## HfO2 (Pca21), Mg on Hf's site next to Mg on Hf's site
r2SCAN results
metastable transition level above valence band (-1/-2): 0.40 eV
metastable transition level above valence band (-2/-3): 1.19 eV